1. RuO<sub>3</sub>(OH)* fragmentation step giving RuO<sub>3</sub>* + OH* on a RuAl(110) slab with an Al/Ru mixed termination: r2SCAN+rVV10//rev-vdW-DF2 (remark: this method puts whole depositions too far uphill; the slab's lower magnetic state isn't used) reaction energy for separately adsorbed reactants and products -0.16 eV
2. the reaction NiCp(NO)* → Ni(Cp)* + NO* on Al/Ni-terminated NiAl(110) precovered with 2.1 CH3CH(CH2)CH3 per nm², 0.94 nm² cell: rev-vdW-DF2 r(Ni···N) of the scissile bond in the transition structure 2.64 angstrom, ν‡ (magnitude of the imaginary frequency, fixed slab) 133 cm⁻¹, net Bader charge on the adsorbate in the activated complex -1.86 e, ZPE difference between transition state and initial state -0.05 eV
3. pristine InP(110), reaction Zn(C2H5)2(g) → ZnC2H5* + C2H5* (dissociative adsorption; ZnC2H5 goes to the P atom and C2H5 to the In atom) at two bonded surface atoms (bare In and bare P), in-plane supercell area of 1.47 nm²: r2SCAN+rVV10 (remark: charges from the smooth valence density) Bader charge on the reacting P atom in the transition state -0.96 e, Bader charge on the reacting In atom in the transition state 0.93 e, Bader charge on the reacting Zn atom in the transition state 0.78 e, Bader charge on the reacting C atom in the transition state -0.35 e
4. Zn-substituted GaAlAs<sub>2</sub> (P-4m2, 12.5% of the Al sublattice, dopant concentration 1.4×10²¹ cm⁻³), ordered alloy, neutral dopants in a periodic supercell, undoped r2SCAN lattice parameters, without SOC: r²SCAN (remark: not checked against measurements) zone-folding-corrected Fermi velocity ratio v<sub>F</sub>(doped)/v<sub>F</sub>(undoped band) 1.01, fraction of spectral weight remaining in the unfolded band at the Fermi surface (FS) 80 %, Zn-derived fraction of the band at the Fermi level E<sub>F</sub> 5.1 %, replaced-atom character of the undoped band at the Fermi surface 1.1 %
5. rutile germanium dioxide (space group No. 136), Ru-for-Ge substitution (Ru<sub>Ge</sub>), charge +1, spin 3/2, about D2h symmetry, nucleus: Ge with 6 O at 1.85 to 1.91 Å, 2.93 Å from the atom with the most spin, mean of 2 alike: DD-PBE0 on HSE06 geometries (remark: the isotropic part lacks core polarization) isotropic hyperfine coupling A<sub>iso</sub> of the ⁷³Ge nucleus -7.21 MHz, ⁷³Ge anisotropic hf coupling A<sub>aniso</sub> (A∥ = A<sub>iso</sub> + 2A_aniso) -0.40 MHz
6. initially adsorbate-free β-Si<sub>3</sub>N<sub>4</sub>(0001) surface in a rearranged configuration, at an adsorbed HF loading of 0.7/nm², surface area of 1.50 nm² per cell: HSE06//r2SCAN+rVV10 VBM of the upper half of the slab vs. vacuum -6.81 eV, LUMO level of the upper half of the slab relative to vacuum -2.68 eV
7. H-covered 4H-SiC(11-20), reaction Al(CH3)3(g) + H* → Al(CH3)2* + CH4(g) (exchange with a surface group; the two bonds swap partners) at a surface Si atom, 1.07 nm² cell: HSE06-D3(BJ)//r2SCAN+rVV10 with a CCSD(T) cluster correction (remark: not checked against measurements) energy change on reactant adsorption (adsorbed minus separated) -0.72 eV, ΔE<sub>rxn</sub> (separated reactants → separated products) -0.28 eV, E(adsorbed products before desorption) − E(separated reactants) -0.46 eV, ΔE<sub>des</sub> (gaseous product) 0.19 eV
8. SiCH2CHCH2 adsorbed on Ni/Si-terminated NiSi(010) (axes b < a < c): rev-vdW-DF2 nearest-neighbour C_ads–Si_surf distance 1.93 angstrom, nearest-neighbour Si_ads–Ni_surf distance 2.28 angstrom, shortest bond from adsorbate Si to surface Si 2.31 angstrom, max. C-H bond length (adsorbate) 1.11 angstrom, longest carbon-carbon bond length in the adsorbate 1.54 angstrom, r(C–Si) within the adsorbate 1.96 angstrom
9. Co(CH<sub>2</sub>CHCH<sub>2</sub>)(CO)<sub>3</sub>(a) → Co(CH<sub>2</sub>CHCH)(CO)<sub>3</sub>(a) + H(a) on Si-terminated CoSi<sub>2</sub>(111) predosed to a coverage of 6.1 I atoms/nm², in-plane cell area 1.49 nm²: RPBE//rev-vdW-DF2 (remark: the barrier may be far too high, as the path may not begin at the reactant's lowest pose; the layer rearranges into a higher form than its reference, and a lower one may exist; the search may have missed a lower arrangement of the layer; it binds differently on the clean surface) transition-state energy relative to that on the clean surface, both referenced to the gas phase 1.92 eV
10. free sheet of graphene, one impact of a neutral 25 eV F atom, incident along the normal, on a line that passes 1.10 Å from C at the top and 1.11 Å from C at the top, slab at 0 K, depths below the host's highest atom, negative above it: r2SCAN molecular dynamics (remark: one trajectory, not a mean) kinetic energy of the projectile at t = 35.2 fs 3.21 eV, kinetic energy of the projectile at t = 46.2 fs 2.70 eV, kinetic energy of the projectile at t = 68.6 fs 4.95 eV, kinetic energy of the projectile at t = 77.2 fs 5.08 eV, kinetic energy of the projectile at t = 85.9 fs 4.86 eV, kinetic energy of the projectile at t = 104.3 fs 4.52 eV
11. ruthenium (Ru) (space group No. 194), (0001) cleavage with V replacing Ru atoms at the fracture plane, V areal density 3.95 nm⁻², i.e. 1 per 4 in-plane primitive cells, uncharged cell, interlayer spacing 2.13 Å at the cut: r²SCAN (remark: r2SCAN probably overstates the clean faces' magnetism) rigid-body separation energy E<sub>sep</sub> at a crack opening of 0.25 Å 0.470 J/m2, rigid-body separation energy E<sub>sep</sub> at a crack opening of 0.45 Å 1.201 J/m2, rigid-body separation energy E<sub>sep</sub> at a crack opening of 0.54 Å 1.555 J/m2, rigid-body separation energy E<sub>sep</sub> at a crack opening of 0.65 Å 1.988 J/m2, rigid-body separation energy E<sub>sep</sub> at a crack opening of 0.9 Å 2.912 J/m2, rigid-body separation energy E<sub>sep</sub> at a crack opening of 1.4 Å 4.312 J/m2
12. In-Ga-Zn oxide (amorphous, 3:2:1 metal atomic ratio), In atom (bonded to 5 O; 3.61 Å from the defect) at an O vacancy holding one H (charge -1; as H on metal; the missing O was bonded to 1 In and 2 Ga; nearest metals Ga at 1.8 Å, In at 2.4 Å, Ga at 2.8 Å, In at 3.4 Å and Ga at 3.5 Å): r²SCAN (remark: such values missed their lab check, which had only other elements; a learned potential made the glass; it may ionize in a larger cell; metals trap two of the electrons, and in HSE06 such forms are almost never as stable as charge +1) nuclear quadrupole interaction constant C_Q(¹¹⁵In) 190 MHz, quadrupolar asymmetry 0.75
13. wurtzite Al<sub>0.67</sub>Sc<sub>0.33</sub>N(0001) film sandwiched between two Pt(111) electrodes under short-circuit boundary conditions, 8 cation planes thick, ordered alloy with zigzag chains of the rarer cation, fcc Pt strained to fit the film, abrupt single-domain model, with 1 N removed and 1 O added for each outermost cation at its top interface, polarized toward the top interface: PBEsol on r2SCAN+rVV10 geometries (remark: the same calculation in HSE06 missed its lab check; a band edge is near the Fermi level in r2SCAN+rVV10, so carriers may spill into the film) n-type SBH (polarization away from the interface) 1.27 eV, electron barrier height for polarization directed toward the interface -0.22 eV, hole barrier height for polarization directed away from the interface 1.07 eV, E<sub>F</sub> − E<sub>V</sub> at the interface that the polarisation points towards 2.56 eV
14. MgO (space group Fm-3m), Co on Mg's site, charge 0, spin 3/2, about D2h symmetry, nucleus: O with 5 Mg at 2.08 to 2.10 Å and 1 Co at 2.13 Å, 2.13 Å from the atom with the most spin, mean of 4 alike: DD-PBE0 on HSE06 geometries isotropic ¹⁷O HFCC -11.6 MHz, axial component of the ¹⁷O hyperfine tensor, (A∥ − A<sub>iso</sub>)/2 -2.63 MHz, oxygen-17 quadrupole coupling constant (QCC) -1.07 MHz, local spin population from Voronoi analysis 0.038 electrons
15. orthorhombic antimony selenide (space group No. 62), B-for-Se substitution (B<sub>Se</sub>), substitutional on Wyckoff letter c (multiplicity 4), antimony coordination number 5, mean neighbour distance 3.00 Å: r2SCAN+rVV10 boron Bader net charge at a total defect charge of +5 1.00 e, boron Bader net charge at a total defect charge of +3 0.52 e, boron Bader net charge at a total defect charge of +1 0.16 e, boron Bader net charge at a total defect charge of -1 0.24 e, boron Bader net charge at a total defect charge of -3 -0.73 e
16. Si(100)-(2×1), with one NH2 and one H on each dimer, and every NH2 on the same side of the row, C atom (bonded to 2 H, C and Al; one of 3 alike) of intact adsorbed AlEt3, coverage 0.85 per nm²: r2SCAN ΔSCF on r2SCAN+rVV10 geometries (remark: not checked against measurements) ΔBE(C 1s) vs. C bonded to 2 H, C and Al in AlEt3(g) -2.11 eV, initial-state C 1s binding-energy shift with respect to C bonded to 2 H, C and Al in the gas-phase AlEt3 molecule -1.01 eV, final-state effect on the C 1s core-level binding-energy shift relative to C bonded to 2 H, C and Al in gas-phase Al(C2H5)3 -1.10 eV
17. TiN (space group Fm-3m), free-standing 1.06 nm thick (100) film, 5 atomic layers, with 5.6 O atoms/nm² adsorbed in an ordered layer on the top face, 300 K, current along [011]: PBEsol on rescaled r2SCAN geometries (remark: not checked against measurements; partly reconstructed from the ideal cut) G<sub>ball</sub>/W 13.1 G₀/nm, specific ballistic conductance G<sub>b</sub>/A 0.962 ×10¹⁵ S/m², (G<sub>bal</sub>/A)/(G<sub>bal</sub>/A)_bulk 0.759, conductivity ratio σ/σ<sub>bulk</sub> assuming equal, constant relaxation times 0.639, ballistic conductance normalized to the clean-film value in the same crystallographic direction 0.740
18. reaction hfac* → CF3C(O)CC(CF3)O* + H* on Al/Cu-terminated θ-CuAl2(101), hfac: hexafluoroacetylacetonate: RPBE//rev-vdW-DF2 (remark: the surface itself rearranges) E<sub>TS</sub> − E<sub>IS</sub>, with the adsorbed reactant as initial state 1.61 eV
19. (2×1) Ge(100) with one hydrogen atom chemisorbed on each atom of the surface dimers, etch step (*Ge)2(*GeH)GeBr + HBr(g) → (*Ge)2GeBr2 + *GeH2 (HBr breaking the Ge-Ge dimer bond), simulation cell of 1.28 nm²: transition-state theory on rev-vdW-DF2//r2SCAN+rVV10 (remark: r2SCAN+rVV10 missed its lab check on barriers) log10(r/s⁻¹) for barrier crossing per vacant site from the gas at 1 Torr and 25 °C -11.6, log10(r/s⁻¹) for barrier crossing per vacant site from the gas at 1 Torr and 250 °C -5.3, log10(r/s⁻¹) for barrier crossing per vacant site from the gas at 1 Torr and 600 °C -1.8, base-10 logarithm of the first-order rate constant in s⁻¹ for reaction of the adsorbed reactant at 25 °C -6.0, base-10 logarithm of the first-order rate constant in s⁻¹ for reaction of the adsorbed reactant at 250 °C 2.0, base-10 logarithm of the first-order rate constant in s⁻¹ for reaction of the adsorbed reactant at 600 °C 6.3
20. TaF adsorbed on Si-terminated TaSi2(10-12) precovered with 3.9 Cl per nm², 1.53 nm² cell: RPBE//rev-vdW-DF2 (remark: the same calculation in rev-vdW-DF2 missed its lab check on clean surfaces) formation energy (reference species: Ta(s), HF(g), H<sub>2</sub>(g)) -1.39 eV, adsorption energy penalty vs. the clean surface (positive = weaker binding) 0.26 eV
21. rutile tin dioxide, Cr-for-Sn substitution (Cr<sub>Sn</sub>), total magnetic moment 1 μB for q = +1 and 2 μB for q = 0: HSE (remark: the spin is unsure) mass-weighted structural difference ΔQ = (Σ m<sub>i</sub> ΔR_i²)^½ between charge states +1 and 0 1.63 amu^½ Å, ΔR<sub>max</sub> between charge states +1 and 0 0.08 angstrom
22. aqueous-phase conversion of [NbO(O<sub>2</sub>)<sub>2</sub>(H<sub>2</sub>O)<sub>2</sub>]⁻ to [Nb(O<sub>2</sub>)<sub>3</sub>(H<sub>2</sub>O)<sub>2</sub>]⁻ by H<sub>2</sub>O<sub>2</sub> with release of H<sub>2</sub>O, ligand, in any protonation state: peroxide: PBE0-D3(BJ)/SMD//B3LYP-D4 with 12 explicit outer waters (remark: not checked against measurements, and ωB97M-V/SMD's mean absolute error on binding constants is 2.5 log units) log K at 25 °C 2.3
23. amorphous Ga-Zn-O with Ga:Zn = 5:1, O atom (bonded to 2 Ga and 1 Zn; 2.94 Å from the defect) at an O vacancy (charge 0; the missing O was bonded to 2 Ga and 1 Zn; nearest metals Ga at 1.6 Å, Ga at 1.7 Å, Zn at 2.6 Å, Ga at 3.0 Å and Ga at 3.3 Å): HSE06 on r2SCAN geometries (remark: such values missed their lab check; a learned potential made the glass) ¹⁷O C_Q 5.07 MHz
24. a-InGaZnO<sub>4</sub>, hydroxyl's O at interstitial H (charge +1): LAK with a full core hole on r2SCAN geometries (remark: such values missed their lab check; a learned potential made the glass; some sites aren't minima in HSE06; some sites include a lasting rearrangement of the glass) O K-edge absorption centroid shift relative to the same atom without the defect, averaged over the 12 sites coordinated by 1 In and 2 Zn 0.93 eV